Computed values

Within r2SCAN+SOC, the Ca3Mg4La (110) surface (P4/mmm, no. 123) (13.8 Å thick layer) is found to have an electron work function of 3.12 eV.

V(S)⁰ (next to 1 Hf and 2 V) in a sheet of HfVS2Se2 (36-atom supercell) was studied in optPBE-vdW (remark: doubtful), where its electron work function equals 5.54 eV.

The (100) surface of Sc4RuCo (I422) (15.6 Å film) was studied in HSE06, where its electron work function equals 2.45 eV.

the Ti4Al (100) surface (Imma, no. 74) (6.6 Å thick layer) was studied in HSE06, where its electron work function equals 4.34 eV.

Within LDA, the (001) surface of Cu2ZrTe3 (C2/m) (7.1 Å film) is found to have an electron work function of 4.43 eV.

the Mg2IrSi2 (100) surface (P4/mbm, no. 127) (6.2 Å thick layer) was studied in PBEsol, where its electron work function equals 3.62 eV.

the ScZrZn2 (110) surface (Fm-3m, no. 225) (7.0 Å thick layer) was studied in LDA, where its electron work function equals 4.23 eV.

Within r2SCAN, the (110) surface of LaSb (P4/mmm) (17.5 Å film) (remark: doubtful) is found to have an electron work function of 3.40 eV.

the TaRhP (001) surface (Pnma, no. 62) (14.3 Å thick layer) was studied in r2SCAN+D3(BJ)-ATM, where its electron work function equals 4.38 eV.

the Ra2AuO3 (001) surface (Immm, no. 71) (20.1 Å thick layer) was studied in PBEsol, where its electron work function equals 1.50 eV.

A film with its surfaces parallel to the (110) planes of Ru3Ir2NiAl2 (thickness t ≈ 8 Å (ordered-cell indices)) was studied in r2SCAN, where its electron work function equals 5.05 eV.

the Ir5Rh4 (100) surface (I4/mmm, no. 139) (12.1 Å thick layer) was studied in r2SCAN+SOC, where its electron work function equals 4.69 eV.

Within PBEsol, the MnPt2Al4 (10-11) surface (R-3m, no. 166) (10.8 Å thick layer) is found to have an electron work function of 4.36 eV.

Within PBEsol, a film with its surfaces parallel to the (10-10) planes of Sc3NiAl3Si2 (roughly 11 angstroms thick, using the ordered phase's crystallographic axes, outermost scandium atoms replaced by magnesium) is found to have an electron work function of 3.93 eV.

the BaNiSn (001) surface (P213, no. 198) (13.7 Å thick layer) was studied in PBEsol (remark: doubtful: this method may have relaxed the cell to another structure than the given one), where its electron work function equals 3.22 eV.

the U2SbAsSe2 (010) surface (P21/m, no. 11) (8.0 Å thick layer) was studied in LDA, where its electron work function equals 4.27 eV.

A (010) film of Pt2B (about 8 Å thick, with Au for the outermost Pt) was studied in TM, where its electron work function equals 4.74 eV.

the MoNiB2 (001) surface (Pnma, no. 62) (13.4 Å thick layer) was studied in LDA, where its electron work function equals 4.92 eV.

Within LDA, Te(Sb)⁰ (next to 2 Se and 4 Te) in a sheet of Sb2SeTe2 (20-atom supercell) is found to have an electron work function of 4.76 eV.

Within HSE06, a film with its surfaces parallel to the (10-10) planes of MgScCu2 (roughly 11 angstroms thick, using the ordered phase's crystallographic axes, outermost copper atoms replaced by palladium) is found to have an electron work function of 3.62 eV.

Within PBEsol, the (101) surface of HfSb2 (I4/mcm) (4.5 Å film) is found to have an electron work function of 4.53 eV.

Within r2SCAN+D3(BJ)-ATM, the Sc4AuGa3 (110) surface (P4/mmm, no. 123) (11.8 Å thick layer) is found to have an electron work function of 4.00 eV.

A two-dimensional crystal of GeSbTe3 (R3m, no. 160) (2L) was studied in r2SCAN-L (remark: doubtful), where its electron work function equals 4.88 eV.

The (11-20) surface of Hf2AlN (R-3m) (6.3 Å film) was studied in PBEsol, where its electron work function equals 3.34 eV.

Within PBEsol, the YNi4P2 (001) surface (P42/mnm, no. 136) (7.1 Å thick layer) is found to have an electron work function of 4.32 eV.

Within BEEF-vdW, the (11-20) surface of CoNi (P-6m2) (6.1 Å film) is found to have an electron work function of 4.60 eV.

A film with its surfaces parallel to the (10-10) planes of InBiO2 (roughly 9 angstroms thick, using the ordered phase's crystallographic axes, outermost bismuth atoms replaced by antimony) was studied in r2SCAN (remark: doubtful), where its electron work function equals 4.28 eV.

Within PBEsol, the Sc2Ni6B (111) surface (Fm-3m, no. 225) (17.3 Å thick layer) is found to have an electron work function of 4.53 eV.

the Fe2CoNi3 (010) surface (Cmmm, no. 65) (5.2 Å thick layer) was studied in WC, where its electron work function equals 4.43 eV.

The (100) surface of Ti3MoC4 (I4/mmm) (10.7 Å film) was studied in BEEF-vdW, where its electron work function equals 4.18 eV.

A film with its surfaces parallel to the (001) planes of Fe4Al3 (thickness ≈ 10 Å, indexed as {100} in the underlying cubic cell) was studied in PBEsol, where its electron work function equals 3.74 eV.

Within HSE06, the (110) surface of Ta4NbW (P4/mmm) (9.2 Å film) is found to have an electron work function of 4.90 eV.